Task: estimate the RPBE result for P diffusion along the coincidence interface of Ru(0001) with O-terminated α-quartz SiO2(0001) (13:4 coincidence cell, rotation angle 13.9°, SiO2 strained by -0.9% and -0.9%) (remark: the same calculation in r2SCAN missed its lab check; an idealized interface).
Answer: Q along [2-1-10] (formation + migration) 2.59 eV, Q along [01-10] (formation + migration) 2.59 eV, activation energy in the easiest direction minus the bulk value -0.76 eV and lowest grain-boundary diffusion activation energy relative to bulk, including the segregation energy -2.62 eV